Computed values

When VNb3Ta2N6 (space group P-6m2, No. 187) is calculated with r²SCAN+SOC, the near-Fermi-level density of states (DOS, window half-width ≈ 0.4 eV) is 0.248 states/eV per atom.
When ZnSnO2(010) surface (space group Pm, No. 6) (5.1 Å slab) is calculated with vdW-DF2, the electron affinity (EA) is 3.93 eV.
We ran r²SCAN+rVV10 on an In substitutional on Mg in Ti2Zr3Mg (space group P4/mmm, No. 123) (1 out of 4) and found that its ΔE_sub is -0.93 eV.
When a Zn substitutional on Pd (next to 8 Ni and 4 Pd) in Ni4Pd3Pt (space group C2/m, No. 12) (1 out of 12) is calculated with r2SCAN (remark: doubtful: the cells may be in different spin or electronic states, so their differences needn't come from the stated change), the near-Fermi-level density of states (DOS, window half-width ≈ 0.4 eV) is 0.943 states/eV per atom, the spin polarisation in the vicinity of the Fermi level is -64.48 % and the largest atomic spin magnetic moment is 0.977 μ_B.
When TlPdGd(10-10) surface (space group P-62m, No. 189) (13.3 Å slab) is calculated with HISS (remark: doubtful: it includes the strain energy of another functional's geometry), the specific surface energy is 1.24 J/m².
We ran CAM-B3LYP on CuTl2AsO4 (space group P21, No. 4) and found that its computed largest eigenvalue gap in the neighborhood of the Fermi level is 6.197 eV and its computed highest occupied to lowest unoccupied eigenvalue gap is 6.197 eV.
We ran HSE06 on a Cu substitutional on Hg in HgPbBaO2Br2 (space group Cm, No. 8) (1 out of 4) and found that its computed highest occupied to lowest unoccupied eigenvalue gap is 2.131 eV, its net μ_spin per cell is 1 μ_B and its largest atomic spin magnetic moment is 0.679 μ_B.
We ran BEEF-vdW on Rh3Ta(0001) surface (space group P63/mmc, No. 194) (19.9 Å slab) (remark: doubtful: it includes the strain energy of another functional's geometry) and found that its specific surface energy is 2.43 J/m².
We ran r²SCAN+SOC on Al2Zn2La (space group I4/mmm, No. 139) and found that its near-Fermi-level density of states (DOS, window half-width ≈ 0.4 eV) is 0.298 states/eV per atom.
When V3TiZr2N8 (space group Cm, No. 8) is calculated with r²SCAN+D3(BJ) (remark: doubtful: the cell and its end members may not have kept one structure), the enthalpy of mixing ΔH_mix from the Cmcm end members ZrTi2N4 and ZrV2N4 is -3.264 meV atom⁻¹.
When dizirconium carbide(11-20) surface (space group R-3m, No. 166) (8.3 Å slab) is calculated with MS0, the work function Φ is 2.97 eV.
We ran r²SCAN+rVV10 on a neutral interstitial B atom in Sn2Te3 (space group R-3m, No. 166) (35-atom host supercell) and found that its near-Fermi-level density of states (DOS, window half-width ≈ 0.4 eV) is 0.442 states/eV per atom.
We ran SCAN+rVV10 on a slab model of the (001) surface of Sn2RhCa (t ≈ 15 Å, outermost Sn atoms replaced with Ga) and found that its near-Fermi-level density of states (DOS, window half-width ≈ 0.2 eV) is 0.385 states/eV per atom.
When RhNaSe2 (space group R-3m, No. 166) is calculated with r2SCAN, the CBM effective mass is 0.31 m_e.
We ran WC on PtRhRu2 (space group P4mm, No. 99) (remark: doubtful: it includes the strain energy of another functional's geometry) and found that its heat of formation is 0.00 eV/atom.
When GaCdAgSe3 (space group Cc, No. 9) is calculated with HSE06, the crystallographic density D_x is 5.517 g/cm3, the nearest-neighbor distance averaged over all atoms is 2.481 Å, the unit-cell edge length a is 7.378 Å, the lattice constant b is 12.58 Å, the unit cell dimension c is 7.378 Å and the β angle of the conventional unit cell is 112.1 °.